Calculated properties

formula; space group; theory; remark; result
orthorhombic VMgAc2O6; Pmna, no. 53; r2SCAN+U; -; "largest atomic moment 0.76 μB; magnetisation 0.00 T; lead of parallel spins over the best other order -42 meV per magnetic atom"
K2RhTe2; Immm; r2SCAN; the magnetic order is undecided; "largest atomic moment 0.66 μB; magnetisation 0.07 T; size of the spin polarisation at Fermi level 90 %; lead of parallel spins over the best other order 1 meV per magnetic atom"
monoclinic MoTaCa2O6; P2_1/c, no. 14; r2SCAN; -; "largest atomic moment 1.56 μB; magnetisation 0.00 T; lead of parallel spins over the best other order -41 meV per magnetic atom"
rhombohedral Mn3CaO6; R-3, no. 148; r2SCAN; -; "largest atomic moment 3.94 μB; magnetisation 0.00 T; lead of parallel spins over the best other order -41 meV per magnetic atom"